Simulation summary

Task: estimate the DFT-LDA result for the (100) facet of Rb2NiSb2 (space group Cmcm) (7.3 Å film).
Answer: CBM depth below vacuum 2.08 eV

Q: What does r2SCAN meta-GGA give for the (100) facet of SrRhPdP2 (space group I-4m2) (8.3 Å film)?
A: The vacuum work function is 3.66 eV.

Q: What does r2SCAN meta-GGA give for V3Mo3Al (space group P-1)?
A: The mean atomic volume is 14.5 Å³ per atom.

Q: What does HSE06 hybrid DFT give for Na on the Rb site in rubidium hexafluorohafnate(IV) (space group P-3m1) (1 in 6)?
A: The calculated widest band gap in the vicinity of the Fermi level is 9.271 eV and the calculated E_LUMO − E_HOMO is 9.271 eV.

Task: estimate the PET-OMat-S (machine-learned potential) result for Fe2Al3Si (space group Fd-3m).
Answer: enthalpy of formation -0.41 eV per atom

Task: estimate the HSE06 hybrid DFT result for the (110) surface of GaAl4N5 (space group I4/m) (13.7 Å film).
Answer: valence band maximum below the vacuum level 5.81 eV

Q: What does r2SCAN meta-GGA give for half-Heusler NaCdAs?
A: The VRH shear modulus G is 26.63 GPa, the E_Hill is 66.82 GPa, the elastic stiffness coefficient c11 is 83.22 GPa, the elastic stiffness coefficient c12 is 26.41 GPa, the elastic stiffness coefficient c44 is 25.51 GPa and the Voigt-Reuss-Hill Poisson ratio ν_VRH is 0.254.

Task: estimate the DFT (PBEsol) result for the (110) facet of TiNb2Ru3 (space group P4/mmm) (4.3 Å film).
Answer: vacuum work function 4.44 eV

Task: estimate the r2SCAN+SOC result for Ga2STe2 (space group Imm2) (remark: doubtful: it includes the strain energy of another functional's geometry).
Answer: enthalpy of formation -0.52 eV per atom

Q: What does SOGGA give for W6Co3NiAl6 (space group P-6) (remark: doubtful: it includes the strain energy of another functional's geometry)?
A: The enthalpy of formation is 0.03 eV per atom.

Q: What does DFT (PBEsol) give for Sr2MgAu3Al4 (space group P-4m2)?
A: The density of states within about 0.4 eV of the Fermi energy is 0.499 states/eV per atom.

Task: estimate the PBEsol+D3 result for CsZnCdBO3Cl2 (space group R3).
Answer: speed of sound (shear waves, polycrystal) 1.619 km s⁻¹ and θ_D from elastic constants 189.2 K